Calculated properties

Hf2Au6Ga in C2/m by r2SCAN → Hf-5d N(EF) per eV per Hf atom 0.51, Au-5d N(EF) per eV per Au atom 0.053, Ga-4s N(EF) per eV per Ga atom 0.10, Ga-4p N(EF) per eV per Ga atom 0.15
Ta16Cu9O48 in Fmmm by r2SCAN+U → Cu-3d N(EF) per eV per Cu atom 0.92, Ta-5d N(EF) per eV per Ta atom 0.13, O-2p N(EF) per eV per O atom 0.048
CdNi4Zr in F-43m by r2SCAN → Zr-4d N(EF) per eV per Zr atom 0.36, Ni-3d N(EF) per eV per Ni atom 0.62, Cd-4d N(EF) per eV per Cd atom 0.009
RuMnNbSi in F-43m by r2SCAN → Nb-4d N(EF) per eV per Nb atom 0.084, Mn-3d N(EF) per eV per Mn atom 0.082, Ru-4d N(EF) per eV per Ru atom 0.040, Si-3p N(EF) per eV per Si atom 0.004
Bi2Pd9Mn in P4/mmm by r2SCAN → Mn-3d N(EF) per eV per Mn atom 0.078, Pd-4d N(EF) per eV per Pd atom 0.19, Bi-6s N(EF) per eV per Bi atom 0.017, Bi-6p N(EF) per eV per Bi atom 0.21
Cu2Y3B2N3 in I4/mmm by r2SCAN → Y-4d N(EF) per eV per Y atom 0.30, Cu-3d N(EF) per eV per Cu atom 0.17, B-2p N(EF) per eV per B atom 0.35, N-2p N(EF) per eV per N atom 0.11
TaS3 in P21/m by r2SCAN+rVV10 → Ta-5d N(EF) per eV per Ta atom 0.41, S-3p N(EF) per eV per S atom 0.14
Ba3Ge2Bi2 in Immm by r2SCAN+rVV10 → Ba-5d N(EF) per eV per Ba atom 0.34, Ge-4s N(EF) per eV per Ge atom 0.027, Ge-4p N(EF) per eV per Ge atom 0.66, Bi-6s N(EF) per eV per Bi atom 0.022, Bi-6p N(EF) per eV per Bi atom 0.19
CuCoTi2 in P4/mmm by r2SCAN → Ti-3d N(EF) per eV per Ti atom 0.61, Co-3d N(EF) per eV per Co atom 0.24, Cu-3d N(EF) per eV per Cu atom 0.10
Ga5Rh6Nb in Immm by r2SCAN → Nb-4d N(EF) per eV per Nb atom 0.66, Rh-4d N(EF) per eV per Rh atom 0.37, Ga-4s N(EF) per eV per Ga atom 0.029, Ga-4p N(EF) per eV per Ga atom 0.16
Ti4GaN2S in P-6m2 by r2SCAN → Ga-4s N(EF) per eV per Ga atom 0.022, Ga-4p N(EF) per eV per Ga atom 0.21, Ti-3d N(EF) per eV per Ti atom 0.90, N-2p N(EF) per eV per N atom 0.055, S-3p N(EF) per eV per S atom 0.052
Au5Sc4Ca in P4/mmm by r2SCAN → Ca-3d N(EF) per eV per Ca atom 0.40, Sc-3d N(EF) per eV per Sc atom 0.74, Au-5d N(EF) per eV per Au atom 0.077
ZnAu2Ag2Cu in Pmc21 by r2SCAN → Cu-3d N(EF) per eV per Cu atom 0.079, Ag-4d N(EF) per eV per Ag atom 0.035, Au-5d N(EF) per eV per Au atom 0.057, Zn-3d N(EF) per eV per Zn atom 0.005
Sc4PTe2S in P2/m by r2SCAN → Sc-3d N(EF) per eV per Sc atom 0.78, P-3p N(EF) per eV per P atom 0.045, Te-5s N(EF) per eV per Te atom 0.005, Te-5p N(EF) per eV per Te atom 0.081, S-3p N(EF) per eV per S atom 0.035
Zn3Pd4Ti in I4/mmm by r2SCAN → Ti-3d N(EF) per eV per Ti atom 0.94, Pd-4d N(EF) per eV per Pd atom 0.13, Zn-3d N(EF) per eV per Zn atom 0.004
BiF4 in I41/amd by r2SCAN → Bi-6s N(EF) per eV per Bi atom 0.19, Bi-6p N(EF) per eV per Bi atom 0.007, F-2p N(EF) per eV per F atom 0.094
Ru2NbHf3 in P4/mmm by r2SCAN → Hf-5d N(EF) per eV per Hf atom 0.52, Nb-4d N(EF) per eV per Nb atom 1.09, Ru-4d N(EF) per eV per Ru atom 0.22
Y5TeSe5 in C2/m by r2SCAN+rVV10 → Y-4d N(EF) per eV per Y atom 0.63, Te-5s N(EF) per eV per Te atom 0.004, Te-5p N(EF) per eV per Te atom 0.074, Se-4p N(EF) per eV per Se atom 0.061
Ga3RhCo2 in P4/mmm by r2SCAN → Co-3d N(EF) per eV per Co atom 0.39, Rh-4d N(EF) per eV per Rh atom 0.20, Ga-4s N(EF) per eV per Ga atom 0.013, Ga-4p N(EF) per eV per Ga atom 0.10
Rh2VMg in Fm-3m by r2SCAN → V-3d N(EF) per eV per V atom 1.47, Rh-4d N(EF) per eV per Rh atom 0.54
RuTh6Te2 in P-62m by r2SCAN+rVV10 → Th-6d N(EF) per eV per Th atom 0.85, Th-5f N(EF) per eV per Th atom 0.39, Ru-4d N(EF) per eV per Ru atom 0.48, Te-5s N(EF) per eV per Te atom 0.019, Te-5p N(EF) per eV per Te atom 0.12
TiNaSe2 in R-3m by r2SCAN → Ti-3d N(EF) per eV per Ti atom 0.92, Se-4p N(EF) per eV per Se atom 0.10
Ti2AlN in P63/mmc by r2SCAN → Ti-3d N(EF) per eV per Ti atom 0.78, Al-3p N(EF) per eV per Al atom 0.14, N-2p N(EF) per eV per N atom 0.042
IrY2B10 in Pbam by r2SCAN → Y-4d N(EF) per eV per Y atom 0.36, Ir-5d N(EF) per eV per Ir atom 0.29, B-2p N(EF) per eV per B atom 0.079
Ba8Au5Ge in I-4 by r2SCAN → Ba-5d N(EF) per eV per Ba atom 0.84, Au-5d N(EF) per eV per Au atom 0.034, Ge-4s N(EF) per eV per Ge atom 0.012, Ge-4p N(EF) per eV per Ge atom 0.86
Zn2Au4Ba3 in C2/m by r2SCAN → Ba-5d N(EF) per eV per Ba atom 1.00, Au-5d N(EF) per eV per Au atom 0.054, Zn-3d N(EF) per eV per Zn atom 0.006
Ir9Co4Nb11 in Cmmm by r2SCAN → Nb-4d N(EF) per eV per Nb atom 0.47, Co-3d N(EF) per eV per Co atom 0.45, Ir-5d N(EF) per eV per Ir atom 0.28
BiAu2Pd in F-43m by r2SCAN → Pd-4d N(EF) per eV per Pd atom 0.19, Au-5d N(EF) per eV per Au atom 0.063, Bi-6s N(EF) per eV per Bi atom 0.019, Bi-6p N(EF) per eV per Bi atom 0.33
HfZr3S6 in C2/m by r2SCAN → Hf-5d N(EF) per eV per Hf atom 0.59, Zr-4d N(EF) per eV per Zr atom 0.99, S-3p N(EF) per eV per S atom 0.11
Zn3Cu8 in C2/m by r2SCAN → Cu-3d N(EF) per eV per Cu atom 0.085, Zn-3d N(EF) per eV per Zn atom 0.008
IrZr6Ge2 in P-62m by r2SCAN → Zr-4d N(EF) per eV per Zr atom 1.25, Ir-5d N(EF) per eV per Ir atom 0.52, Ge-4s N(EF) per eV per Ge atom 0.013, Ge-4p N(EF) per eV per Ge atom 0.25
CoPt8Cu2 in C2/m by r2SCAN → Co-3d N(EF) per eV per Co atom 0.68, Pt-5d N(EF) per eV per Pt atom 0.86, Cu-3d N(EF) per eV per Cu atom 0.28